DFT results

Compound; Symmetry; Theory; Atomic volume [Å³/atom]
GeO6V2; P4_2/mnm; r2SCAN+U; 10
Na3TaP2; Ibam; r2SCAN+rVV10; 22
H3InKS3; R-3; r2SCAN+rVV10; 22
AsLiO5Ti; P2_1/c; r2SCAN+rVV10; 12
La2O6Te; P2_12_12_1; r²SCAN; 15
NaTa7Sn2C6; R3m; DFT-LDA; 13
TaAu2; Cmcm; r²SCAN; 17
Ni2Pt7; Immm; r²SCAN; 14